Simulation summary

compound, symmetry, functional, density of states within about 0.2 eV of the Fermi level [states/eV per atom]
PbSnGe₂, Pmc2₁, GGA-PBEsol, 0.099